Computed values

HfTa4C5 in Immm was studied in DFT (PBE), where its a-axis lattice constant equals 3.186 Å, its lattice parameter b equals 4.512 Å and its lattice constant c equals 15.93 Å.
Within DFT (PBE), a Ga(Ge) center in Mg2TiGeO6 in R3 (substitution level 1/4) is found to have an a-axis lattice constant of 5.070 Å, a lattice constant c of 13.98 Å, a ⟨d⟩ from the doped site to its 6 NNs of 2.030 Å and a change in average atomic volume of 0.712 %.
An Al(Zn) center in ZnCo2S4 in I4_1/amd (substitution level 1/4) was studied in DFT (PBEsol), where its a-axis lattice constant equals 6.713 Å, its lattice constant c equals 9.474 Å, its ⟨d⟩ from the doped site to its 4 NNs equals 2.282 Å and its change in average atomic volume equals 0.014 %.
In2GaAlSb4 in P1 was studied in DFT (PBEsol), where its a-axis lattice constant equals 4.475 Å, its lattice parameter b equals 7.753 Å, its lattice constant c equals 7.763 Å, its theoretical density equals 5.317 g/cc, its mean nearest-neighbour distance equals 2.699 Å and its average distance from Ga to its 4 nearest neighbors equals 2.690 Å.
An Al(Ge) center (site 6 of 8) in SiGe2N4 in P1 (substitution level 1/8) was studied in DFT (PBEsol), where its a-axis lattice constant equals 5.854 Å, its lattice parameter b equals 8.094 Å, its lattice constant c equals 8.128 Å, its ⟨d⟩ from the doped site to its 4 NNs equals 1.855 Å and its change in average atomic volume equals 0.265 %.
Within r2SCAN meta-GGA, N substituting for O (3-fold site) in ZrO2 in Pca21 (6.25% N) is found to have an a-axis lattice constant of 5.288 Å, a lattice parameter b of 5.087 Å, a lattice constant c of 5.123 Å, a ⟨d⟩ from the doped site to its 3 NNs of 2.173 Å and a change in average atomic volume of 0.684 %.
An In(Al) center in delafossite AgAlO2 in R-3m (substitution level 1/7) was studied in r2SCAN meta-GGA, where its a-axis lattice constant equals 2.937 Å, its lattice constant c equals 18.46 Å, its ⟨d⟩ from the doped site to its 6 NNs equals 2.131 Å and its change in average atomic volume equals 4.459 %.
MgCu2-type BaPd2 was studied in r2SCAN meta-GGA, where its a-axis lattice constant equals 8.018 Å. In experiments on it, a = 7.937 Å (MgCu2 type).
B11 TiCu was studied in DFT (PBEsol), where its a-axis lattice constant equals 3.083 Å, its lattice constant c equals 5.840 Å, its theoretical density equals 6.668 g/cc, its mean nearest-neighbour distance equals 2.569 Å and its shortest nearest-neighbor distance equals 2.531 Å. In experiments on TiCu (P4/nmm), a = 3.12, c = 5.92 Å (B11). In experiments on TiCu (amorphous), the density is 6.25 g/cm³.
PdPtS2 in Pmm2 was studied in DFT (PBEsol), where its a-axis lattice constant equals 3.474 Å, its lattice parameter b equals 6.083 Å, its lattice constant c equals 6.945 Å, its theoretical density equals 8.272 g/cc, its mean nearest-neighbour distance equals 2.306 Å and its shortest nearest-neighbor distance equals 2.304 Å.
A Cl(S) center (site 1 of 4) in Sn3PtS8 in P-1 (substitution level 1/16) was studied in PBE+D3(BJ), where its a-axis lattice constant equals 3.659 Å, its lattice parameter b equals 6.321 Å, its lattice constant c equals 11.86 Å, its ⟨d⟩ from the doped site to its 3 NNs equals 2.755 Å and its change in average atomic volume equals 2.091 %.
Within r2SCAN meta-GGA, CdZn3S2Te2 in Cmm2 is found to have an a-axis lattice constant of 8.280 Å, a lattice parameter b of 8.372 Å and a lattice constant c of 5.834 Å.